Simulation summary

Within transition-state theory on rev-vdW-DF2//r²SCAN+rVV10, the reaction Cu(dmap)2 → C10H23CuN2O2* + H* (by C-H scission; Cu(dmap)2 = bis(1-dimethylamino-2-propoxo)copper) on bare Ru(0001) (1.57 nm² cell, gas at 10 Pa) (remark: this method missed its lab check on sticking probabilities; other bonds change too; the adsorbed molecule has a nearly broken bond) is found to have an Arrhenius activation energy of the surface reaction starting from the adsorbed state at 250 °C of 0.61 eV and a log10 of the rate constant from the adsorbed state in s⁻¹ at 250 °C of 6.7.